## FeIrTi2 (Fm-3m), (110) surface plane, t_film = 6.4 Å
r2SCAN meta-GGA results
remark: doubtful
WF: 4.44 eV

## ordered Mo0.5W1.5CrPdN (Fmmm)
OFR2 results
near-Fermi-level density of states (DOS, window half-width ≈ 0.4 eV): 0.912 states/eV per atom

## AlCu3La2 (P6_3/mmc), (10-10) surface plane, t_film = 14.4 Å
HSE06 hybrid DFT results
WF: 2.21 eV

## C15 TaV2, substitutional Sc impurity at the Ta site (Sc_{Ta}), 1 out of 8
optPBE-vdW results
near-Fermi-level density of states (DOS, window half-width ≈ 0.4 eV): 1.516 states/eV per atom

## CoGeZr2 (P2_1/m), (001) surface plane, t_film = 13.7 Å
r2SCAN+rVV10 results
surface energy per unit area: 2.01 J m-2

## HgZnSn2Sb4 (I-4), Al substituting for Sn (site 2 of 2), 1 in 8
r2SCAN meta-GGA results
unit-cell parameter a: 6.387 angstrom
unit-cell edge length c: 12.82 angstrom
mean dopant-site bond length (CN = 4): 2.693 angstrom
change in average atomic volume: -1.594 %

## CeY2In3 (P4/mmm)
MS-B86bl results
near-Fermi-level density of states (DOS, window half-width ≈ 0.4 eV): 1.184 states/eV per atom
near-E_F spin polarization: 39.59 %
max. atomic spin moment m_s: 1.022 μB

## Fe2Ge3Mn3 (P6_3/mcm), substitutional Si impurity at the Ge site (SiGe), 1 out of 12
HSE06 hybrid DFT results
near-Fermi-level density of states (DOS, window half-width ≈ 0.4 eV): 0.254 states/eV per atom
near-E_F spin polarization: -23.14 %
total magnetization of the cell: 59.28 μB
max. atomic spin moment m_s: 3.673 μB